Computed values

diindium selenide (space group Fmm2), on the lattice of In2Te
functional: DFT-r2SCAN
average nearest-neighbor distance ⟨d_NN⟩: 2.974 Å
Se-site bond length averaged over the 6 nearest neighbours: 3.052 Å

Ti5ZnPb2 (space group I4/mmm), on the lattice of Ti5ZnGa2
functional: DFT-r2SCAN
average nearest-neighbor distance ⟨d_NN⟩: 2.724 Å
Pb-site bond length averaged over the 12 nearest neighbours: 2.903 Å

ZrIrCo4 (space group F-43m), +1.5% uniaxial strain along [001], other dimensions held
functional: DFT-PBEsol
average nearest-neighbor distance ⟨d_NN⟩: 2.488 Å
minimum distance from Ir to its nearest neighbors: 2.773 Å
longest Ir bond length in the first coordination shell: 2.910 Å

SnIBr2 (space group C2/m), -3% biaxial strain in the (001) plane, other dimensions held
functional: HSE06+D3
average nearest-neighbor distance ⟨d_NN⟩: 2.515 Å
minimum distance from Br to its nearest neighbors: 2.467 Å
longest Br bond length in the first coordination shell: 2.467 Å

Au2AgSn4 (space group R-3m), on the lattice of Pt2AgSn4
functional: DFT-r2SCAN
average nearest-neighbor distance ⟨d_NN⟩: 2.756 Å
Au-site bond length averaged over the 8 nearest neighbours: 2.809 Å

Ba2CdF6 (space group I4/mmm), on the lattice of Ba2MgF6
functional: DFT-HSE06
average nearest-neighbor distance ⟨d_NN⟩: 2.296 Å
Cd-site bond length averaged over the 6 nearest neighbours: 2.084 Å

Cr6SnSi (space group R-3)
functional: DFT-r2SCAN
remark: doubtful
average nearest-neighbor distance ⟨d_NN⟩: 2.219 Å

HfZrSiO6 (space group I4mm), on the lattice of HfZrTiO6
functional: DFT-r2SCAN
average nearest-neighbor distance ⟨d_NN⟩: 2.137 Å
Si-site bond length averaged over the 8 nearest neighbours: 2.105 Å

Mn5Co6Si (space group Immm), +4.5% biaxial strain in the (001) plane, other dimensions held
functional: DFT-PBEsol
average nearest-neighbor distance ⟨d_NN⟩: 2.450 Å
minimum distance from Si to its nearest neighbors: 2.439 Å
longest Si bond length in the first coordination shell: 2.521 Å

KFeO3 (space group Pm-3m), spins up-up-down
functional: DFT-PBEsol
average nearest-neighbor distance ⟨d_NN⟩: 2.046 Å

Mg2ZnSe2Te (space group I-4m2), +2.25% shear strain between [100] and [001]
functional: DFT-HSE06
average nearest-neighbor distance ⟨d_NN⟩: 2.571 Å
minimum distance from Te to its nearest neighbors: 2.739 Å
longest Te bond length in the first coordination shell: 2.756 Å

AlB2N2Sb (space group Imm2), on the lattice of AlB2N2As
functional: DFT-PBEsol
average nearest-neighbor distance ⟨d_NN⟩: 1.797 Å
Sb-site bond length averaged over the 8 nearest neighbours: 2.531 Å

Ru6CoNi3 (space group P4mm), -3.6% biaxial strain in the (001) plane, other dimensions held
functional: DFT-PBEsol
average nearest-neighbor distance ⟨d_NN⟩: 2.500 Å
minimum distance from Ni to its nearest neighbors: 2.504 Å
longest Ni bond length in the first coordination shell: 2.526 Å

CdGa4P4S (space group R3m), +1.5% biaxial strain in the (10-10) plane, other dimensions held
functional: DFT-HSE06
average nearest-neighbor distance ⟨d_NN⟩: 2.388 Å
minimum distance from Ga to its nearest neighbors: 2.324 Å
longest Ga bond length in the first coordination shell: 2.408 Å

CaInAlSe4 (space group I-4), +2% biaxial strain in the (100) plane, other dimensions held
functional: DFT-HSE06
average nearest-neighbor distance ⟨d_NN⟩: 2.497 Å
minimum distance from In to its nearest neighbors: 2.598 Å
longest In bond length in the first coordination shell: 2.604 Å

ZnSb2SeSCl2 (space group Cm), on the lattice of HgSb2SeSCl2
functional: DFT-PBEsol
average nearest-neighbor distance ⟨d_NN⟩: 2.601 Å
Zn-site bond length averaged over the 12 nearest neighbours: 3.441 Å